A15 Nb3Ir, r2SCAN-optimized geometry by r2SCAN meta-GGA -> vF (Fermi-surface average) 4.88 ×10⁵ m/s
initially bare monoclinic HfO2(-111), after replacing 1.5 O per nm² by 2 F each, 1.31 nm² cell by rev-vdW-DF2//r2SCAN+rVV10 -> vacuum-level shift ΔE_vac from the unmodified surface, with the slab-interior potential as reference 0.11 eV
InGaZnO4 (IGZO) [P2/m], Pt substituting for Ga, Ga and Zn ordered in rows, charge 0, spin 1/2, about Cs symmetry, nucleus: Zn with 4 O at 1.98 to 2.01 Å, 3.11 Å from the atom with the most spin, mean of 2 alike by r2SCAN on HSE06 geometries (remark: the isotropic part lacks core polarization) -> a_iso(⁶⁷Zn) -6.25 MHz, ⁶⁷Zn anisotropic hyperfine constant b (A∥ = a + 2b) -1.04 MHz
amorphous SiO2 with 4.1 OH per nm², B atom (bonded to 3 O of the surface) of the adsorbed product of the step O-H* + (O)2BCl* → (O)3B* + HCl (earlier: BCl3 binds at O-H and loses Cl as HCl, then the grafted group loses Cl as HCl to another O-H), coverage 0.69 per nm² by r2SCAN on r2SCAN+rVV10 geometries (remark: one small patch, and a learned potential made the glass; the surface is metastable, as it has a lower form; the product may have lower forms) -> B Bader charge (ground state) 2.35 e, Q_Bader of B (final state, incl. core-hole charge) 2.02 e, adsorbate Bader electron gain in the core-hole state (overstates charge transfer) 1.33
the gas-phase dissociation HfHCl2 → HfCl2 + H by CCSD(T)//ωB97X-D3(BJ) (remark: not checked against measurements; spin-contaminated) -> BDE(0 K) 2.96 eV
cubic gallium phosphide, Zn substituting for Ga, 1×10²⁰ cm⁻³ of defects in the -1 charge state, neglecting phonon-carrier scattering by HSE06 (partly with r2SCAN force constants) + T-matrix and Boltzmann transport (remark: the same calculation in r2SCAN missed its lab check on dopants that give free carriers; the defect's scattering is probably a little low) -> κph at T = 200 K 150 W/(m·K), κph at T = 400 K 69.3 W/(m·K), κph at T = 600 K 43.3 W/(m·K)
amorphous Al2O3 with 7.2 OH per nm², inhibitor layer of butylphosphonic acid (bound by BuPO3H2 + OH* → PC4H10O3* + H2O), 1.11 nm² cell, 0.9 molecules per nm² by r2SCAN+rVV10 (remark: one patch of a glass that a learned potential made; the slab has a lower form) -> mean O-Al bond length to the surface 1.96 Å, mean Bader (QTAIM) charge of a molecule's largest adsorbed fragment -0.90 e, Δμ per cell vs. the uninhibited surface (positive for positive end outward) 0.39 e Å
amorphous oxide of In and Zn in the atomic ratio 1:5, Zn atom (bonded to 4 O; 3.42 Å from the defect) at interstitial H (charge -1; as H on metal; nearest metals Zn at 1.6 Å, In at 2.1 Å, Zn at 2.6 Å, Zn at 3.2 Å and Zn at 3.2 Å) by LAK on r2SCAN geometries (remark: such values missed their lab check; a learned potential made the glass; usually not the lowest form at this charge) -> C_Q(⁶⁷Zn) 17.5 MHz
zinc-blende SiGe [F-43m], Ga on Si's site next to interstitial H, an ordered alloy, in its lowest form at each charge by DD-r2SCAN (remark: the pair may not be bound; not checked against measurements) -> minimum eigenvalue of the elastic dipole tensor P(q = -2), electron chemical potential at the VBM (positive for a defect that expands the host) 1.8 eV, middle principal elastic dipole moment at charge -2, Fermi level at VBM (sign convention: positive expands the crystal) 3.7 eV, largest elastic dipole eigenvalue at charge -2, Fermi energy at the valence-band maximum (positive if the lattice expands) 3.8 eV
Ag (silver) [Fm-3m], isolated [100] wire in vacuum, 1.06 nm in diameter,, 21 atoms in one repeat length by PBEsol on rescaled r2SCAN geometries (remark: this method missed its lab check on elements' work functions) -> work function 4.22 eV
MeSH adsorbed on hydroxylated monoclinic ZrO2(-111), with 4.5 bridging OH per nm², not dissociated, surface concentration 0.75E14 cm-2 by r2SCAN+rVV10 (remark: at best metastable, as a reacted form is lower in r2SCAN+rVV10) -> shortest bond from adsorbate S to surface Zr 2.85 Å, shortest S-H···O hydrogen bond length, from adsorbate H to acceptor O 2.20 Å, maximum change in S–H bond length upon adsorption 0.009 Å, maximum change in C–H bond length upon adsorption 0.001 Å, maximum change in S–C bond length upon adsorption 0.000 Å
CHNH* dissociation into CH* and NH* on the Co/Si-terminated CoSi2(110) surface by harmonic transition-state theory on rev-vdW-DF2 (remark: this method missed its lab check on barriers) -> log10(k1/s⁻¹), forward step, T = 200 °C 3.3, log10(k1/s⁻¹), forward step, T = 300 °C 5.0, log10(k1/s⁻¹), forward step, T = 400 °C 6.2, common logarithm of the rate constant of the back reaction in s⁻¹ per site, at 300 °C and unit coverages -0.4
uncovered (111) face of rhodium, surface Rh atom (bonded to 9 Rh, and to Br of the adsorbate; level with the adsorbate-free surface's top heavy atom; one of 8 alike) beside reacted SiBr4 (split into BrSi (on Rh) and 3 × Br (on Rh)), coverage 1.01 × 10¹⁴ cm⁻² by r2SCAN on r2SCAN+rVV10 geometries (remark: other products may be lower) -> Rh Bader charge (ground state) 0.05 e, Q_Bader of Rh (final state, incl. core-hole charge) -0.08 e, initial-state Rh 3d5/2 CLS range over like atoms (max − min) 0.13 eV
Br⁺ fragment ion production via e⁻ + MgBr(OH) → Mg(OH) + Br⁺ + 2e⁻ in the gas phase by ωB97M-V//ωB97X-D3(BJ) (remark: not checked against measurements) -> thermodynamic threshold (T = 0 K) 15.90 eV
gaseous Si(OSiH3)3(OCH(CH3)2) by ωB97X-D3(BJ) -> dipole moment 1.75 D
the reaction Al(CH3O)I* → Al(CH3O)* + I* on Al-terminated Al3Ta(110) by harmonic transition-state theory on RPBE//rev-vdW-DF2 (remark: the surface itself rearranges; a lower minimum than the products' lies just after the saddle) -> common logarithm of the rate constant of the back reaction in s⁻¹ per site, at 300 °C and unit coverages 10.5